First-principles data

Compound, Space group, Case, Method, Remark, Result
dibarium silicide, #62, N_Si, r2SCAN with HSE06 band edges, further charges may be stable, (+/0) CTL above the VBM 0.30 eV; (+/0) CTL below the CBM 0.00 eV
MgBeO2, Pna21, Mg vacancy, r2SCAN with HSE06 band edges, -, (-/2-) CTL above the VBM 2.98 eV; (-/2-) CTL below the CBM 3.57 eV
monoclinic zirconia, #14, F_i–Si_Zr, PBE0, Si_Zr–F_i(+1) can rearrange into a lower defect; Si_Zr–F_i can rearrange into a lower defect; the host may rearrange around Si_Zr–F_i(+1); the host may rearrange around F_i(0); F_i can rearrange into a lower defect, pairing energy for Si_Zr^+ + F_i^0 -> (Si_Zr–F_i)^+ (isolated defects minus complex) 0.49 eV
CoGe, Pnma, "(011) surface, ending in Ge over Co", r2SCAN meta-GGA, -, surface energy γ 1.71 J/m²
TiPt8, I4/mmm, "Pt migration by the vacancy mechanism, path: the easiest", r2SCAN on a learned potential's paths, -, E_mig 1.53 eV
MnF5, Pnma, -, r2SCAN+rVV10, -, J_s 0.30 T
tungsten trioxide, #113, "H_i, in the growth that favours it most", r2SCAN with HSE06 band edges, "The perfect crystal gains by a distortion that a defect or a carrier set off in another calculation, so it is probably unstable at 0 K, and these numbers are for the undistorted form", formation energy at the VBM for charge state +1 -2.28 eV; formation energy at the VBM for charge state 0 0.19 eV
zinc-blende GaAs, F-43m, Mg on Ga's site next to Te on As's site, r2SCAN meta-GGA, -, pairing energy for Mg_Ga^- + Te_As^+ -> (Mg_Ga–Te_As)^0 (isolated defects minus complex) 0.44 eV
ZrY2CaO6, #146, "Al_Zr, in the growth that favours it most", r2SCAN with HSE06 band edges, further charges may be stable, formation energy (E_F = E_g/2) 0.78 eV
europium arsenate(1 0 0) slab, #141, "O-terminated, with EuAsO2 beneath", r2SCAN meta-GGA, -, surface energy γ 0.60 J/m²
Li2BH6N(01-12) slab, #148, "terminated by H (out of HN), with a half layer of H, H, N (out of HN) and LiH4 beneath, from the bulk band edges", r2SCAN meta-GGA, -, IP 6.17 eV
SnMg2GeP4, #82, "V_Mg, site 2a at 0 0 0", HSE06 hybrid DFT, -, (4+/2+) CTL above the VBM 0.02 eV; (4+/2+) CTL below the CBM 2.25 eV; (2+/+) CTL above the VBM 0.75 eV; (2+/+) CTL below the CBM 1.52 eV; (-/2-) CTL above the VBM 0.94 eV; (-/2-) CTL below the CBM 1.33 eV
Pd4La3(11-20) slab, #148, "terminated by a half layer of Pd, with La, Pd, La, Pd, La, 2 Pd, La and Pd beneath", r2SCAN meta-GGA, -, direction-averaged surface stress (tensile positive) 0.6 N/m
BaY4Si5O17, P21/m, interstitial H, HSE06 hybrid DFT, -, (+/-) CTL above the VBM 4.41 eV; (+/-) CTL below the CBM 2.23 eV
lithium hexahydridoplatinate(IV), #225, V_H, r2SCAN with HSE06 band edges, -, (+/0) CTL above the VBM 2.48 eV; (+/0) CTL below the CBM 1.42 eV; (0/-) CTL above the VBM 3.06 eV; (0/-) CTL below the CBM 0.84 eV
Au2Se3O10, #36, "N_O, site 8b at 0.17 0.28 0.54, in equilibrium with the phases into which the crystal would decompose", r2SCAN+rVV10 with HSE06 band edges, further charges may be stable, formation energy (E_F = E_g/2) 3.54 eV
wurtzite GaN, P63mc, Li on Ga's site next to Si on Ga's site, HSE06 hybrid DFT, -, pairing energy for Li_Ga^0 + Si_Ga^+ -> (Li_Ga–Si_Ga)^+ (isolated defects minus complex) 0.35 eV; pairing energy for Li_Ga^- + Si_Ga^+ -> (Li_Ga–Si_Ga)^0 (isolated defects minus complex) 0.73 eV; pairing energy for Li_Ga^2- + Si_Ga^+ -> (Li_Ga–Si_Ga)^- (isolated defects minus complex) 1.10 eV
lanthanum disulfide, #62, V_La, r2SCAN with HSE06 band edges, further charges may be stable, (2-/3-) CTL above the VBM 0.72 eV; (2-/3-) CTL below the CBM 0.58 eV
Rb3ErP2O8(10-10) slab, #164, "terminated by Rb (out of RbPO), with O, PO (out of RbPO) and 2 O beneath, from the bulk band edges", r2SCAN meta-GGA, 4f levels left out, IP 4.91 eV
TiTaC2, P4/mmm, "(110) surface, ending in TiTaC2 over TiTaC2", r2SCAN meta-GGA, -, vacuum work function 3.77 eV
CoFe3(1 0 1) slab, #71, "terminated by a half layer of Fe, with Fe and Co beneath", r2SCAN meta-GGA, -, vacuum work function 3.97 eV
Ba9In4, I4/m, "(001) surface, ending in Ba9In4 over Ba9In4", r2SCAN meta-GGA, -, surface energy γ 0.43 J/m²
MgAgSb, I-4c2, "Mg on Ag's site, site 4a at 0 0 0.25", r2SCAN with HSE06 band edges, further charges may be stable, (+/0) CTL above the VBM 0.29 eV; (+/0) CTL below the CBM 0.00 eV
Cs3YbS3O12(0 1 0) slab, #9, "CsO-terminated, with Cs beneath", r2SCAN meta-GGA, -, "Yb magnetic moment (topmost sites, within atomic spheres) 0.92 μB"
Hf0.5Zn0.5Rh, Pm-3m, random alloy, r2SCAN meta-GGA, -, formation energy from the elements -0.82 eV per atom
Mg2BO3F, #62, "V_O, site 4c at 0.03 0.25 0.86", r2SCAN with HSE06 band edges, further charges may be stable, no. of unpaired e⁻ (charge +2) 0.00; no. of unpaired e⁻ (charge +1) 1; no. of unpaired e⁻ (charge 0) 0.00; no. of unpaired e⁻ (charge -1) 1; no. of unpaired e⁻ (charge -2) 0.00
ZrOs2, P63/mmc, "(10-10) surface, ending in Zr2Os over 2 Os", r2SCAN meta-GGA, -, out-of-plane displacement of outer zirconium atoms (positive away from the slab centre) -0.10 Å; out-of-plane displacement of outer osmium atoms (positive away from the slab centre) -0.04 Å
GaZn2PN4, #82, "V_Zn, site 2c at 0 0.5 0.25", r2SCAN with HSE06 band edges, further charges may be stable, FWHM at 300 K of the luminescence from electron capture by a centre of charge -1 0.57 eV
BaP2(1 0 -1) slab, #14, "Ba-terminated, with P beneath, from the bulk band edges", r2SCAN+rVV10, -, EA 3.17 eV
Sc3InS6, R3, In vacancy, HSE06 hybrid DFT, -, (+/3-) CTL above the VBM 1.03 eV; (+/3-) CTL below the CBM 1.37 eV
CuMg2(PO4)2, P-1, "(001) surface, ending in O over O and Mg, from the bulk band edges", r2SCAN meta-GGA, -, EA 5.43 eV
4H-silicon carbide, #186, Sc_Si–B_C, r2SCAN meta-GGA, B_C–Sc_Si can rearrange into a lower defect, "lowest obtained energy ΔE_min at 3.15 Å defect spacing and charge -2, measured from the closest-pair configuration -1.19 eV; lowest obtained energy ΔE_min at 3.61 Å defect spacing and charge -2, measured from the closest-pair configuration -0.86 eV; lowest obtained energy ΔE_min at 4.4 Å defect spacing and charge -2, measured from the closest-pair configuration -0.79 eV"